Calculated properties

Formula & Space group & Method & m_e* [mₑ] \\
\hline
ordered MgSn0.5Ge0.5N2 & Pc & PBEsol & 0.18 \\